The (211) surface of SrS (space group Pm-3m) (ending in SrS over SrS, from the bulk band edges) was studied in HSE06, where its valence band maximum below the vacuum level equals 4.47 eV.
triclinic Ca(H<sub>2</sub>PO<sub>4</sub>)<sub>2</sub>·H<sub>2</sub>O(-123) surface (space group P-1) (terminated by H over H (out of CaH<sub>4</sub>O<sub>5</sub>), O (out of HPO<sub>2</sub>), H<sub>2</sub>O (out of CaH<sub>4</sub>O<sub>5</sub>), O (out of PO<sub>2</sub>), PO (out of PO<sub>2</sub>), H, CaH<sub>2</sub>O<sub>4</sub> (out of CaH<sub>4</sub>O<sub>5</sub>), HPO (out of HPO<sub>2</sub>), HPO<sub>2</sub>, CaH<sub>3</sub>O<sub>5</sub> (out of CaH<sub>4</sub>O<sub>5</sub>) and PO<sub>2</sub>, from the bulk band edges) was studied in r2SCAN+rVV10, where its valence band maximum below the vacuum level equals 7.17 eV.